Calculated properties

We ran PBEsol+D3(BJ) on Li-site Zn (Zn_Li) (4-fold site) in ordered K0.4Li0.6I (C2/m, no. 12) (1 of 9 replaced) and found that its total spin magnetic moment of the cell is 1 Bohr magnetons and its largest atomic spin magnetic moment is 0.325 Bohr magnetons.